DFT results

r2SCAN+rVV10 run on a 2-atom Mg cluster on graphene, lowest heaped or upright form finished: smallest Mg-Mg separation within the cluster = 2.97 angstrom, d_min to surface C = 2.50 angstrom, cluster-projected net spin moment, Hirshfeld scheme = 1.0 μB, binding energy of the cluster to the surface, relative to the free cluster in the same frozen geometry (positive if bound) = 0.33 eV
r2SCAN+rVV10 run on 6-atom Mg cluster on H-passivated Si(111) with one H per surface Si atom, energetically preferred flat adsorption geometry finished: smallest Mg-Mg separation within the cluster = 3.06 angstrom, d_min to surface H = 2.39 angstrom, sum of the Bader charges of the cluster atoms = 1.02 e, cluster-projected net spin moment, Hirshfeld scheme = 0.0 μB, binding energy of the cluster to the surface, relative to the free cluster in the same frozen geometry (positive if bound) = 1.38 eV